DFT results

Q: What does GGA-PBEsol give for Mo substituting for In in zinc-blende InAs (F-43m) (1 in 16)?
A: The theoretical HOMO-LUMO energy gap ΔE_HL is 0.000 eV.

Q: What does r2SCANh give for Cu2As2ClF9 (P1) (mid pair) (remark: not the ground state)?
A: The theoretical HOMO-LUMO energy gap ΔE_HL is 2.678 eV, the total spin moment per cell is 4 Bohr magnetons and the maximum site-projected spin moment is 0.818 Bohr magnetons.